First-principles data

compound & space group & case & method & remark & result \\
\hline
CoPd2 & Immm & (110) surface, 10.9 Å film & AM05 & doubtful: it includes the strain energy of another functional's geometry & surface energy 1.9 J/m2 \\
AlP3 & - & (10-11) thin film, thickness ≈ 10 Å & HSE06 & - & computed band gap 1.2 eV \\
Ti3NbRu3Co & Amm2, #38 & neutral Ru vacancy (next to 2 Co, 2 Nb, 4 Ru and 6 Ti), relative to the pure elements, supercell of 32 atoms & r2SCAN & - & formation energy 2.6 eV \\
InAl5Sb6 & P3m1 & - & LDA & - & computed widest gap near the Fermi level 0.786 eV; computed gap between filled and empty levels 0.786 eV \\
InGaAl3Sb5 & R3m, #160 & - & LDA & doubtful: it includes the strain energy of another functional's geometry & formation energy -0.1 eV/atom \\
CsNa2TaSe2S2 & Fmm2, #42 & - & HSE06 & - & energy of mixing from CsNa2TaS4 and CsNa2TaSe4 in the I-42m structure -1.245 meV/atom \\
La2Pt3HfGe4 & P-4m2, #115 & Al-for-Pt substitution (4-fold site), x_Al = 16.7% & HISS & - & density of states within about 0.4 eV of the Fermi level 0.321 states/eV per atom \\
Ti3AuC & Pm-3m, #221 & neutral Ti vacancy, supercell size: 40 atoms & OFR2 & - & density of states within about 0.4 eV of the Fermi level 0.685 states/eV per atom \\
YClBr2 & C2/m, #12 & nanosheet, 2-layer stack & r2SCAN+D3(BJ) & - & electron affinity 3.4 eV \\
Sc2AsSe & P6_3/mmc, #194 & - & HISS & - & density of states within about 0.4 eV of the Fermi level 0.354 states/eV per atom \\
TiNb4C4 & I4/m, #87 & - & HSE06 & - & computed band gap 0.0 eV \\
La2Ag2Al3 & C2/m & Pb substituting for Al (5-fold site), 1 in 12 & HSE06 & - & substitution energy 0.1 eV \\
ZrTiCoPd & P4mm, #99 & - & PET-OMat-S (machine-learned potential) & - & shear modulus (Hill average) 29.92 GPa; Young's modulus (Hill average) 84.02 GPa; elastic constant C11 163.4 GPa; elastic constant C12 141.7 GPa; elastic constant C13 122.5 GPa; elastic constant C33 215.6 GPa \\
Ge3SiC4 & Pm, #6 & Ga-for-Si substitution, 1 out of 4 & r2SCAN & - & lattice constant a 4.626 Å; lattice constant b 2.860 Å; lattice constant c 7.491 Å; mean distance from the doped site to its nearest neighbour 2.058 Å; change in volume per atom 1.447 % \\
GaAl2B2As5 (11-20) & R3m, #160 & d_slab = 7.5 Å & rMS-RPBEl & - & electron affinity 4.1 eV \\
TiCo4Au & F-43m, #216 & vanadium-for-Ti substitution, 1 out of 4 & r2SCAN-L & doubtful: it includes the strain energy of another functional's geometry & substitution energy 1.1 eV \\
In2AlPSb2 & Cm, #8 & Si-for-Al substitution (next to 2 P and 2 Sb), 1 out of 6 & r2SCAN & - & substitution energy 1.8 eV \\
SrCuO2 & P21/m & - & PBEsol & - & volume 14 Å³/atom \\
Ba2Au (100) & I4/mcm, #140 & d_slab = 7.8 Å & HSE06 & - & work function 2.4 eV \\
SrPt3Ga2 & P6/mmm, #191 & neutral Sr-on-Ga antisite, supercell size: 36 atoms & TM & - & density of states within about 0.4 eV of the Fermi level 0.308 states/eV per atom \\
SiSn (001) & Pnnm, #58 & film thickness: 10.6 Å, termination: H & mBEEF & doubtful: it includes the strain energy of another functional's geometry & surface energy relative to the bulk and H2 molecules 0.233 J/m² \\
Mg5PtZn4 & P4/mmm, #123 & neutral Pt-on-Zn antisite (8-fold site), relative to the pure elements, supercell of 40 atoms & PBEsol & doubtful & formation energy -1.7 eV \\
ScZrZn2 (010) & Cmcm, #63 & d_slab = 9.3 Å & HSE06 & - & density of states within about 0.2 eV of the Fermi level 0.757 states/eV per atom \\
GaB4As5 & Imm2 & (100) surface, 3.5 Å film & PET-OMat-S (machine-learned potential) & - & surface energy 0.8 J/m2 \\